Relaxed structures from a DFT study of atomic H adsorbed on Ru(10-15) precovered with 3.0 O per nm²

They can include metastable forms and reference structures, such as a clean host or a free molecule. Learned potentials proposed many of the starting structures, and made any amorphous part.

A slab (HO4Ru80), relaxed in rev-vdW-DF2 with the first 40 atoms held:
85
Lattice="12.5651 0 0 -1.1695 10.7792 0 0 0 22.5" pbc="T T F"
Ru 6.883 0.747 6
Ru 6.591 3.442 6
Ru 6.299 6.136 6
Ru 6.006 8.831 6
Ru 0.308 0.034 6.134
Ru 0.016 2.728 6.134
Ru -0.276 5.423 6.134
Ru -0.569 8.118 6.134
Ru 4.544 1.856 6.804
Ru 4.252 4.551 6.804
Ru 3.96 7.246 6.804
Ru 3.667 9.941 6.804
Ru 10.535 1.143 6.937
Ru 10.242 3.838 6.937
Ru 9.95 6.533 6.937
Ru 9.657 9.227 6.937
Ru 2.498 0.271 7.607
Ru 2.205 2.966 7.607
Ru 1.913 5.661 7.607
Ru 1.621 8.355 7.607
Ru 8.196 2.252 7.741
Ru 7.903 4.947 7.741
Ru 7.611 7.642 7.741
Ru 7.318 10.337 7.741
Ru 0.159 1.381 8.411
Ru -0.134 4.075 8.411
Ru -0.426 6.77 8.411
Ru -0.718 9.465 8.411
Ru 6.149 0.667 8.544
Ru 5.857 3.362 8.544
Ru 5.564 6.057 8.544
Ru 5.272 8.752 8.544
Ru 10.385 2.49 9.214
Ru 10.092 5.185 9.214
Ru 9.8 7.88 9.214
Ru 9.508 10.574 9.214
Ru 3.81 1.777 9.348
Ru 3.518 4.471 9.348
Ru 3.225 7.166 9.348
Ru 2.933 9.861 9.348
Ru 8.347 0.906 10.023
Ru 8.054 3.6 10.014
Ru 7.764 6.295 10.02
Ru 7.47 8.989 10.021
Ru 1.763 0.187 10.116
Ru 1.47 2.893 10.123
Ru 1.182 5.577 10.117
Ru 0.886 8.281 10.122
Ru 5.99 2.002 10.806
Ru 5.713 4.724 10.804
Ru 5.408 7.382 10.809
Ru 5.124 10.114 10.801
Ru 11.668 3.989 10.918
Ru 11.386 6.689 10.945
Ru 11.081 9.379 10.924
Ru 11.966 1.299 10.951
Ru 3.63 3.117 11.591
Ru 3.043 8.508 11.588
Ru 3.936 0.43 11.678
Ru 9.64 2.437 11.708
Ru 9.348 5.083 11.714
Ru 3.357 5.818 11.683
Ru 9.057 7.808 11.709
Ru 8.769 10.472 11.735
Ru 1.62 1.542 12.301
Ru 1.247 4.229 12.319
Ru 1.037 6.933 12.298
Ru 0.667 9.617 12.318
Ru 7.325 3.52 12.442
Ru 7.536 0.817 12.517
Ru 6.966 6.208 12.497
Ru 6.73 8.899 12.458
Ru 11.897 2.724 13.185
Ru 11.603 5.292 13.184
Ru 11.324 8.099 13.185
H 7.693 10.404 13.245
Ru 11.038 10.674 13.187
Ru 5.327 1.88 13.297
Ru 5.024 4.699 13.288
Ru 4.746 7.268 13.297
Ru 4.413 10.084 13.287
O 11.752 1.277 14.4
O 11.188 6.665 14.421
O 4.968 3.27 14.525
O 4.351 8.659 14.521

A slab (HO4Ru80), relaxed in rev-vdW-DF2 with the first 40 atoms held:
85
Lattice="12.5651 0 0 -1.1695 10.7792 0 0 0 22.5" pbc="T T F"
Ru 6.883 0.747 6
Ru 6.591 3.442 6
Ru 6.299 6.136 6
Ru 6.006 8.831 6
Ru 0.308 0.034 6.134
Ru 0.016 2.728 6.134
Ru -0.276 5.423 6.134
Ru -0.569 8.118 6.134
Ru 4.544 1.856 6.804
Ru 4.252 4.551 6.804
Ru 3.96 7.246 6.804
Ru 3.667 9.941 6.804
Ru 10.535 1.143 6.937
Ru 10.242 3.838 6.937
Ru 9.95 6.533 6.937
Ru 9.657 9.227 6.937
Ru 2.498 0.271 7.607
Ru 2.205 2.966 7.607
Ru 1.913 5.661 7.607
Ru 1.621 8.355 7.607
Ru 8.196 2.252 7.741
Ru 7.903 4.947 7.741
Ru 7.611 7.642 7.741
Ru 7.318 10.337 7.741
Ru 0.159 1.381 8.411
Ru -0.134 4.075 8.411
Ru -0.426 6.77 8.411
Ru -0.718 9.465 8.411
Ru 6.149 0.667 8.544
Ru 5.857 3.362 8.544
Ru 5.564 6.057 8.544
Ru 5.272 8.752 8.544
Ru 10.385 2.49 9.214
Ru 10.092 5.185 9.214
Ru 9.8 7.88 9.214
Ru 9.508 10.574 9.214
Ru 3.81 1.777 9.348
Ru 3.518 4.471 9.348
Ru 3.225 7.166 9.348
Ru 2.933 9.861 9.348
Ru 8.344 0.906 10.016
Ru 8.053 3.601 10.006
Ru 7.766 6.297 10.017
Ru 7.468 8.99 10.006
Ru 1.773 0.174 10.127
Ru 1.474 2.904 10.132
Ru 1.19 5.565 10.121
Ru 0.891 8.293 10.126
Ru 5.999 2.002 10.802
Ru 5.707 4.724 10.799
Ru 5.419 7.392 10.801
Ru 5.12 10.113 10.799
Ru 11.985 1.299 10.948
Ru 11.667 3.987 10.922
Ru 11.393 6.688 10.932
Ru 11.08 9.384 10.922
Ru 3.616 3.126 11.595
Ru 3.033 8.515 11.595
Ru 3.93 0.421 11.69
Ru 9.629 2.42 11.725
Ru 9.341 5.107 11.741
Ru 3.348 5.81 11.688
Ru 9.055 7.797 11.737
Ru 8.75 10.482 11.728
Ru 1.633 1.541 12.296
Ru 1.052 6.931 12.282
Ru 7.32 3.524 12.438
Ru 1.348 4.236 12.368
Ru 6.736 8.91 12.438
Ru 0.764 9.614 12.368
Ru 7.528 0.819 12.491
Ru 6.957 6.21 12.488
Ru 11.525 5.443 13.128
Ru 11.265 7.936 13.129
Ru 12.13 0.024 13.174
H 10.654 1.155 13.21
Ru 11.861 2.579 13.174
Ru 5.327 1.886 13.294
Ru 5.027 4.701 13.293
Ru 4.746 7.273 13.292
Ru 4.439 10.088 13.293
O 0.184 4.131 14.008
O -0.396 9.488 14.01
O 4.976 3.27 14.532
O 4.395 8.659 14.531

A slab (HO4Ru80), relaxed in rev-vdW-DF2 with the first 40 atoms held:
85
Lattice="12.5651 0 0 -1.1695 10.7792 0 0 0 22.5" pbc="T T F"
Ru 6.883 0.747 6
Ru 6.591 3.442 6
Ru 6.299 6.136 6
Ru 6.006 8.831 6
Ru 0.308 0.034 6.134
Ru 0.016 2.728 6.134
Ru -0.276 5.423 6.134
Ru -0.569 8.118 6.134
Ru 4.544 1.856 6.804
Ru 4.252 4.551 6.804
Ru 3.96 7.246 6.804
Ru 3.667 9.941 6.804
Ru 10.535 1.143 6.937
Ru 10.242 3.838 6.937
Ru 9.95 6.533 6.937
Ru 9.657 9.227 6.937
Ru 2.498 0.271 7.607
Ru 2.205 2.966 7.607
Ru 1.913 5.661 7.607
Ru 1.621 8.355 7.607
Ru 8.196 2.252 7.741
Ru 7.903 4.947 7.741
Ru 7.611 7.642 7.741
Ru 7.318 10.337 7.741
Ru 0.159 1.381 8.411
Ru -0.134 4.075 8.411
Ru -0.426 6.77 8.411
Ru -0.718 9.465 8.411
Ru 6.149 0.667 8.544
Ru 5.857 3.362 8.544
Ru 5.564 6.057 8.544
Ru 5.272 8.752 8.544
Ru 10.385 2.49 9.214
Ru 10.092 5.185 9.214
Ru 9.8 7.88 9.214
Ru 9.508 10.574 9.214
Ru 3.81 1.777 9.348
Ru 3.518 4.471 9.348
Ru 3.225 7.166 9.348
Ru 2.933 9.861 9.348
Ru 8.341 0.905 10.007
Ru 8.062 3.601 10.016
Ru 7.755 6.294 10.007
Ru 7.471 8.99 10.015
Ru 1.768 0.211 10.128
Ru 1.479 2.869 10.126
Ru 1.184 5.6 10.122
Ru 0.893 8.258 10.133
Ru 6.003 2 10.8
Ru 5.711 4.723 10.801
Ru 5.415 7.389 10.8
Ru 5.121 10.113 10.802
Ru 11.972 1.297 10.916
Ru 11.671 3.993 10.934
Ru 11.386 6.694 10.917
Ru 11.094 9.384 10.953
Ru 3.619 3.113 11.596
Ru 3.032 8.504 11.597
Ru 3.929 0.432 11.686
Ru 9.636 2.411 11.737
Ru 9.341 5.1 11.74
Ru 3.345 5.821 11.684
Ru 9.044 7.787 11.725
Ru 8.745 10.501 11.728
Ru 1.339 4.235 12.28
Ru 0.75 9.624 12.294
Ru 1.648 1.554 12.369
Ru 7.324 3.522 12.441
Ru 1.065 6.931 12.369
Ru 6.725 8.911 12.441
Ru 7.538 0.815 12.49
Ru 6.955 6.203 12.49
Ru 11.824 2.748 13.128
Ru 11.541 5.242 13.127
Ru 11.258 8.108 13.174
H 9.793 9.242 13.245
Ru 10.97 10.667 13.172
Ru 5.329 1.877 13.293
Ru 5.023 4.692 13.291
Ru 4.745 7.264 13.293
Ru 4.437 10.083 13.292
O 0.479 1.428 14.004
O -0.104 6.783 14.002
O 4.981 3.265 14.53
O 4.394 8.654 14.529

A slab (HO4Ru80), relaxed in rev-vdW-DF2 with the first 40 atoms held:
85
Lattice="12.5651 0 0 -1.1695 10.7792 0 0 0 22.5" pbc="T T F"
Ru 6.883 0.747 6
Ru 6.591 3.442 6
Ru 6.299 6.136 6
Ru 6.006 8.831 6
Ru 0.308 0.034 6.134
Ru 0.016 2.728 6.134
Ru -0.276 5.423 6.134
Ru -0.569 8.118 6.134
Ru 4.544 1.856 6.804
Ru 4.252 4.551 6.804
Ru 3.96 7.246 6.804
Ru 3.667 9.941 6.804
Ru 10.535 1.143 6.937
Ru 10.242 3.838 6.937
Ru 9.95 6.533 6.937
Ru 9.657 9.227 6.937
Ru 2.498 0.271 7.607
Ru 2.205 2.966 7.607
Ru 1.913 5.661 7.607
Ru 1.621 8.355 7.607
Ru 8.196 2.252 7.741
Ru 7.903 4.947 7.741
Ru 7.611 7.642 7.741
Ru 7.318 10.337 7.741
Ru 0.159 1.381 8.411
Ru -0.134 4.075 8.411
Ru -0.426 6.77 8.411
Ru -0.718 9.465 8.411
Ru 6.149 0.667 8.544
Ru 5.857 3.362 8.544
Ru 5.564 6.057 8.544
Ru 5.272 8.752 8.544
Ru 10.385 2.49 9.214
Ru 10.092 5.185 9.214
Ru 9.8 7.88 9.214
Ru 9.508 10.574 9.214
Ru 3.81 1.777 9.348
Ru 3.518 4.471 9.348
Ru 3.225 7.166 9.348
Ru 2.933 9.861 9.348
Ru 8.336 0.907 10.003
Ru 8.058 3.594 10.016
Ru 7.763 6.294 10.021
Ru 7.472 8.994 10.02
Ru 1.769 0.204 10.135
Ru 1.478 2.877 10.14
Ru 1.179 5.585 10.104
Ru 0.886 8.271 10.11
Ru 5.99 2.002 10.804
Ru 5.712 4.725 10.803
Ru 5.416 7.384 10.801
Ru 5.124 10.111 10.803
Ru 11.968 1.297 10.924
Ru 11.671 3.995 10.928
Ru 11.381 6.69 10.941
Ru 11.085 9.38 10.934
Ru 3.621 3.11 11.598
Ru 3.035 8.507 11.591
Ru 3.926 0.438 11.68
Ru 9.644 2.43 11.74
Ru 9.348 5.088 11.71
Ru 3.349 5.821 11.684
Ru 9.06 7.804 11.706
Ru 8.774 10.482 11.759
Ru 1.293 4.286 12.296
Ru 1.036 6.934 12.297
Ru 0.721 9.565 12.296
Ru 1.646 1.552 12.372
Ru 7.325 3.518 12.442
Ru 7.534 0.816 12.513
Ru 6.96 6.207 12.495
Ru 6.731 8.9 12.458
Ru 11.799 2.771 13.143
Ru 11.607 5.269 13.2
Ru 11.316 8.122 13.201
Ru 10.975 10.616 13.15
Ru 5.327 1.88 13.299
Ru 5.023 4.695 13.289
Ru 4.744 7.266 13.292
Ru 4.413 10.086 13.289
H 7.683 10.395 13.255
O 0.425 1.426 13.977
O 11.166 6.663 14.4
O 4.993 3.275 14.533
O 4.351 8.654 14.517

A slab (HO4Ru80), relaxed in rev-vdW-DF2 with the first 40 atoms held:
85
Lattice="12.5651 0 0 -1.1695 10.7792 0 0 0 22.5" pbc="T T F"
Ru 6.883 0.747 6
Ru 6.591 3.442 6
Ru 6.299 6.136 6
Ru 6.006 8.831 6
Ru 0.308 0.034 6.134
Ru 0.016 2.728 6.134
Ru -0.276 5.423 6.134
Ru -0.569 8.118 6.134
Ru 4.544 1.856 6.804
Ru 4.252 4.551 6.804
Ru 3.96 7.246 6.804
Ru 3.667 9.941 6.804
Ru 10.535 1.143 6.937
Ru 10.242 3.838 6.937
Ru 9.95 6.533 6.937
Ru 9.657 9.227 6.937
Ru 2.498 0.271 7.607
Ru 2.205 2.966 7.607
Ru 1.913 5.661 7.607
Ru 1.621 8.355 7.607
Ru 8.196 2.252 7.741
Ru 7.903 4.947 7.741
Ru 7.611 7.642 7.741
Ru 7.318 10.337 7.741
Ru 0.159 1.381 8.411
Ru -0.134 4.075 8.411
Ru -0.426 6.77 8.411
Ru -0.718 9.465 8.411
Ru 6.149 0.667 8.544
Ru 5.857 3.362 8.544
Ru 5.564 6.057 8.544
Ru 5.272 8.752 8.544
Ru 10.385 2.49 9.214
Ru 10.092 5.185 9.214
Ru 9.8 7.88 9.214
Ru 9.508 10.574 9.214
Ru 3.81 1.777 9.348
Ru 3.518 4.471 9.348
Ru 3.225 7.166 9.348
Ru 2.933 9.861 9.348
Ru 8.355 0.906 10.015
Ru 8.048 3.599 10.003
Ru 7.772 6.297 10.017
Ru 7.463 8.989 10.003
Ru 1.771 0.174 10.13
Ru 1.477 2.907 10.125
Ru 1.184 5.564 10.131
Ru 0.89 8.295 10.126
Ru 6 2.028 10.803
Ru 5.709 4.695 10.801
Ru 5.415 7.418 10.802
Ru 5.126 10.085 10.8
Ru 11.966 1.3 10.936
Ru 11.681 3.991 10.908
Ru 11.095 9.39 10.907
Ru 11.381 6.69 10.965
Ru 3.913 0.416 11.595
Ru 3.326 5.806 11.598
Ru 9.632 2.402 11.742
Ru 3.64 3.129 11.682
Ru 9.348 5.106 11.726
Ru 9.054 7.797 11.728
Ru 3.053 8.518 11.687
Ru 8.758 10.498 11.739
Ru 1.63 1.54 12.284
Ru 1.044 6.93 12.292
Ru 7.618 0.828 12.441
Ru 1.338 4.241 12.38
Ru 7.03 6.217 12.441
Ru 0.753 9.63 12.38
Ru 7.252 3.51 12.489
Ru 6.667 8.898 12.489
Ru 12.117 0.041 13.127
Ru 11.833 2.561 13.124
Ru 11.549 5.432 13.159
Ru 11.265 7.952 13.159
Ru 5.318 1.999 13.291
Ru 5.041 4.572 13.292
Ru 4.734 7.389 13.291
Ru 4.457 9.961 13.293
O 0.19 4.072 14.019
O -0.404 9.529 14.02
H 10.971 6.646 14.36
O 5.266 0.568 14.526
O 4.689 5.96 14.528
